Simulation summary

Ba2WO5 (Pnma) by HSE → total magnetic moment per atom 0.00 μB/atom